First-principles data

crystal, symmetry, functional, volume per atom [A^3/atom]
MnTiHfPb3O9, P3m1, MACE-MPA-0 (machine-learned potential), 13.1